Simulation summary

r²SCAN run on Y2RhSn4 in Amm2, #38 finished: electrons per atom (filled shells, Sn 5p) = 2.7, band centre from the Fermi level (filled shells, Sn 5p) = -2.97 eV
r²SCAN run on Ta2Co2GaSb in I-42d, #122 finished: formation energy = -0.34 eV per atom